According to DD-PBE0 on r²SCAN+rVV10 geometries, an anatase-phase TiO2/GeO2 superlattice with (100) interfaces (2 and 1 cation planes in turn, stress-free, space group Imma) (remark: not checked against measurements) has a theoretical bandgap of 4.09 eV.